{"formula": "oxidation of the Ge–Si bond in GeH(SiH3)(OH)-SiH3 (a cluster model of SiGe) by aqueous H2O2 in the presence of NH3", "case": "3 extra explicit H2O, preassociated etchant at 1 mol/L, multistep oxidation", "xc": "ωB97M-V/SMD//B3LYP-D4", "remark": "this method missed its lab check; ωB97M-V's barriers for Ge and SiGe are far above those from measured etch rates", "ΔG‡(25 °C, largest rise from reactants or any earlier minimum) [kJ/mol]": 65.8, "log10 of the Eyring rate constant per bond (s⁻¹) at 25 °C and 1 M preassociated etchant": 1.3}
{"formula": "amorphous InGaO_x (In/Ga = 3/1)", "case": "O atom (bonded to 2 In and 1 Ga; 2.57 Å from the defect) (the higher in coupling of 2 such) at interstitial H (charge +1; as a hydroxyl; nearest metals In at 2.7 Å, In at 2.7 Å, In at 2.8 Å, Ga at 3.1 Å and In at 3.5 Å)", "xc": "LAK on r2SCAN geometries", "remark": "such values missed their lab check; a learned potential made the glass", "¹⁷O quadrupole coupling constant (C_Q) [MHz]": 5.74}
{"formula": "4H-silicon carbide", "case": "gallium at the silicon position paired with gallium at the silicon position (Ga_{Si}–Ga_{Si}), 4H polytype, charge -1, spin 1/2, on the hexagonal site of Si and the hexagonal site of Si, about Cs symmetry, nucleus: Ga with 4 C at 1.98 to 2.03 Å, part of the defect, 2.01 Å from the atom with the most spin, mean of 2 alike", "xc": "HSE06 hybrid DFT", "nuclear quadrupole coupling constant (NQCC) of gallium-69 [MHz]": 27.5, "EFG asymmetry parameter η": 0.29, "atomic spin population (Voronoi partitioning) [electrons]": 0.029, "site-projected net spin of s character (PAW sphere) [electrons]": -0.005, "p contribution to the site's PAW-sphere spin magnetisation [electrons]": 0.030, "d-orbital spin population in the atom's PAW sphere [electrons]": 0.016}
{"formula": "bare β-Si3N4(10-10)", "case": "surface Si atom (bonded to 3 N, and to O of the adsorbate; 0.3 Å above the adsorbate-free surface's top heavy atom; one of 2 alike) beside reacted acetylacetone (enol) (split into C5H7O2 (on Si) and H (on N)), coverage 0.76 per nm²", "xc": "r2SCAN+rVV10", "remark": "other products may be lower", "shortest Si-N bond distance [angstrom]": 1.67, "maximum Si–N bond length [angstrom]": 1.72, "Si–O bond length to the adsorbate [angstrom]": 1.71}
{"formula": "Ru(0001) with one fcc-bound H atom per top-layer Ru atom", "case": "C atom (in C12H31MoN4, which has no bond to the surface; bonded to 3 H and N; C-N 1.45 Å) of reacted Mo(NtBu)2(NMe2)2 (turned into C12H31MoN4 (with H from the slab, with no bond to the surface)), surface coverage 0.63 nm⁻²", "xc": "r2SCAN on r2SCAN+rVV10 geometries", "remark": "other products may be lower", "Bader charge on C in the ground state [e]": 0.31}
{"formula": "entrance-channel complex of the gas-phase In(CH3O)2(CH3) + CH3OH → In(CH3O)3 + CH4 protolysis", "case": "spin-zero state", "xc": "ωB97X-D3(BJ)", "entropy relative to the separated reactants at 298 K and 1 bar [J/(mol K)]": -155.5, "net Hirshfeld charge on the first reactant moiety [e]": -0.14}
{"formula": "ZnTe", "sg": "F-43m", "case": "Sb on Zn's site, net spin 1 μB at charge 0 and 0 μB at charge -1", "xc": "HSE06 hybrid DFT", "remark": "such values missed their lab check", "energy released on relaxing charge state 0 from the equilibrium geometry of charge state -1 to its own [eV]": 0.75, "energy released on relaxing charge state -1 from the equilibrium geometry of charge state 0 to its own [eV]": 0.43}
{"formula": "amorphous oxide with a metal composition of In:Ga:Zn = 1:3:6", "case": "O atom (bonded to 2 Ga and 1 Zn; 2.90 Å from the defect) at an O vacancy holding one H (charge -1; as H on metal; the missing O was bonded to 1 Ga and 3 Zn; nearest metals Zn at 1.5 Å, Ga at 1.7 Å, Zn at 2.0 Å, Zn at 2.3 Å and Ga at 3.4 Å)", "xc": "LAK on r2SCAN geometries", "remark": "such values missed their lab check; a learned potential made the glass; metals trap two of the electrons, and in HSE06 such forms are almost never as stable as charge +1", "¹⁷O quadrupole coupling constant (C_Q) [MHz]": 5.51}
{"formula": "cyclo[CH2CH2CH2CH2CH2](ads) → cyclo[CH2CH2CH2CH2CH](ads) + H(ads) over Al-terminated NiAl (100)", "xc": "RPBE//rev-vdW-DF2", "remark": "not checked against measurements", "reaction energy for separately adsorbed reactants and products [eV]": -0.35}
{"formula": "first transition state in aqueous cleavage of the Si-N bond of SiF3-NHSi(OH)3 (cluster model of silicon nitride) by F⁻", "case": "3 further explicit waters, etchant at 1 mol/L, associative path; at this point: Si-F forms", "xc": "ωB97M-V/SMD//B3LYP-D4", "Wiberg bond order between the central Si and the leaving N": 0.84, "intrinsic atomic orbital partial charge on the central silicon atom [e]": 2.05, "IAO partial charge of the leaving nitrogen atom [e]": -1.24, "Wiberg bond index of the forming Si–F bond": 0.10}
{"formula": "fivefold site on the (01-12) surface of GaF3", "case": "ligand transfer F* + B(CH3)3 → CH3* + BF(CH3)2, which hands CH3 to a top Ga atom (originally bonded to 5 F), simulation cell with a 2.01 nm² cross-section parallel to the surface", "xc": "transition-state theory on r2SCAN+rVV10", "remark": "this method missed its lab check on barriers; a lower path may exist; the products lie above the transition state", "log10(k/s⁻¹) from the adsorbed state at 150 °C": 9.9, "log10(k/s⁻¹) from the adsorbed state at 250 °C": 10.4, "log10(k/s⁻¹) from the adsorbed state at 350 °C": 10.8}
{"formula": "Re_Ni in a-Ni50Zr50", "case": "averaged over sites", "xc": "r2SCAN meta-GGA", "remark": "not checked against measurements; a learned potential made the glass; only 2 sites gave a value", "substitutional formation energy referenced to bulk Re and bulk Ni [eV]": 0.78}
{"formula": "amorphous oxide with a metal composition of In:Ga:Zn = 10:1:1", "case": "O atom (bonded to 4 In at 2.09 to 2.39 Å), pristine structure from quench run 7", "xc": "HSE06 on r2SCAN geometries", "remark": "such values missed their lab check; a learned potential made the glass", "¹⁷O quadrupole coupling constant (C_Q) [MHz]": -2.00}
{"formula": "reaction MoO2(acac)2* → MoO(acac)2* + O* on Mo(321) precovered with 1.2 acac per nm²", "case": "1.67 nm² cell, acac: acetylacetonate", "xc": "harmonic transition-state theory on rev-vdW-DF2", "remark": "this method missed its lab check on clean surfaces' barriers; the saddle has no imaginary mode on a rigid slab; may be too fast, as any rise to the separated fragments isn't counted", "200 °C forward rate constant, log10(k/s⁻¹)": 5.4, "300 °C forward rate constant, log10(k/s⁻¹)": 6.6, "400 °C forward rate constant, log10(k/s⁻¹)": 7.5, "log10 of the reactive sticking coefficient at 300 °C, neglecting site blocking by the layer": 0.0}
{"formula": "reaction Al(N(CH3)2)I2* → Al(N(CH3)2)I* + I* on Al/Cu-terminated θ-CuAl2(101)", "xc": "optB88-vdW//rev-vdW-DF2", "remark": "the same calculation in rev-vdW-DF2 missed its lab check", "activation energy from the adsorbed reactant [eV]": 0.18, "Ea,app (from the gas-phase reactant) [eV]": -2.20}
{"formula": "hexagonal germanium dioxide", "case": "boron interstitial (B_{i}), at the energy minimum of the migration path", "xc": "r2SCAN meta-GGA", "remark": "depends on the cell's size; a rival form or path lies close; not checked against measurements", "lowest diagonal component of the elastic dipole tensor in its principal axes, for charge state +3 and a Fermi level at the valence band edge (positive if it swells the crystal) [eV]": -8.4, "intermediate principal component of the defect elastic dipole in charge state +3, Fermi energy at the valence-band maximum, positive for a defect that expands the host [eV]": -1.5, "P1 in the +3 charge state for EF = Ev (elastic dipole principal values ordered P1 ≥ P2 ≥ P3, positive for dilatation of the crystal) [eV]": 0.8}
{"formula": "amorphous In-Zn oxide (In:Zn = 1:2)", "case": "O atom (neighbours Zn at 2.05 Å (which has 5 O), In at 2.18 Å (5 O), In at 2.25 Å (6 O), In at 2.31 Å (5 O); 3.13 Å from the defect) at an O vacancy with one H 2.0 Å away (charge 0; as H on metal; the missing O was bonded to 2 In and 2 Zn; the metals nearest to the vacant site are Zn at 1.9 Å, In at 2.0 Å, In at 2.2 Å, Zn at 3.0 Å and Zn at 3.3 Å)", "xc": "r2SCAN meta-GGA", "remark": "a learned potential made the glass; it may ionize in a larger cell; this form is never the stable one in HSE06", "spin-up minus spin-down s-electron count in the atomic PAW sphere [electrons]": 0.004, "p spin population ρp inside the atom's PAW sphere [electrons]": 0.039}
{"formula": "reaction Rh(EtCp)(chd)* → Rh(cyclo[CH2CHCHCHCHCH])(EtCp)* + H* on Rh(111) precovered with 5.7 NH per nm²", "case": "1.57 nm² cell, chd: 1,3-cyclohexadiene", "xc": "optB88-vdW//rev-vdW-DF2", "remark": "the same calculation in rev-vdW-DF2 missed its lab check on clean surfaces' barriers; it binds differently on the clean surface", "ΔΔE_TS (covered − clean, each vs. gas phase) [eV]": 0.92}
{"formula": "an extra Sn atom in amorphous Ta2O5", "case": "charge +2, mean over cells", "xc": "r2SCAN meta-GGA", "remark": "not checked against measurements; a learned potential made the glass", "diffusion barrier for 10 Å of travel starting at the global-minimum site [eV]": 2.80}
{"formula": "aluminum nitride", "case": "palladium at the aluminum position (Pd_{Al}), charge +2, spin 1/2, about Cs symmetry, nucleus: Al with 4 N at 1.86 to 1.90 Å, 3.21 Å from the atom with the most spin, mean of 2 alike", "xc": "r2SCAN on HSE06 geometries", "e²qQ/h of ²⁷Al [MHz]": 5.10, "atomic spin population (Voronoi partitioning) [electrons]": 0.008}
{"formula": "amorphous GaZnO_x (Ga/Zn = 1/5)", "case": "Zn atom (bonded to 4 O; 3.74 Å from the defect) at interstitial H (charge -1; as H on metal; nearest metals Zn at 1.6 Å, Zn at 1.7 Å, Zn at 2.4 Å, Zn at 2.4 Å and Zn at 3.0 Å)", "xc": "LAK on r2SCAN geometries", "remark": "such values missed their lab check; a learned potential made the glass; usually not the lowest form at this charge", "⁶⁷Zn quadrupole coupling C_Q (eQV_zz/h) [MHz]": 19.9}
{"formula": "ordered Hf0.5Zr0.5O2", "sg": "Pc", "case": "manganese at the hafnium position (Mn_{Hf}), polar orthorhombic phase, Hf and Zr in alternate (001) planes, charge 0, spin 3/2, about C1 symmetry, nucleus: O with 1 Mn at 2.00 Å, 1 Hf at 2.13 Å and 2 Zr at 2.13 to 2.31 Å, 2.0 Å from the atom with the most spin", "xc": "HSE06 hybrid DFT", "p contribution to the site's PAW-sphere spin magnetisation [electrons]": -0.038}
{"formula": "oxidation of the Si–H bond in the silicon cluster model Si(SiH3)2(OH)–H by ClO⁻ in aqueous solution", "case": "3 additional explicit water molecules, 1 M etchant, stepwise oxidation", "xc": "B3LYP-D4/C-PCM", "remark": "this method missed its lab check; only the oxidant's O transfer was searched, and its Cl transfer may be much faster", "G(top) − G(bottom) at 25 °C for the two points that set the ωB97M-V barrier [kJ/mol]": 57.6}
{"formula": "Si(100)-2×1 slab with the dangling bond of every dimer atom saturated by one H", "case": "reaction Si-H* + SiH2(NMe2)2 → Si-SiH2(NMe2)* + HNMe2 (ligand exchange on a hydrogen-ended surface), calculated in a cell of 1.18 square nanometers", "xc": "r2SCAN+rVV10", "remark": "its k-points omit Γ, so the gap may be too wide", "theoretical thin-slab band gap with surface states for the starting surface [eV]": 1.69, "theoretical transition-state bandgap of the thin slab with surface states included [eV]": 1.48, "theoretical band gap of the thin slab after the reaction step (surface states included, any gas-phase product removed) [eV]": 1.70}